Within r2SCAN, LaPdSnGe (Cmcm) is found to have an ε_1 at 633 nm of 3.0 and an imaginary part of the relative permittivity at 633 nm of 16.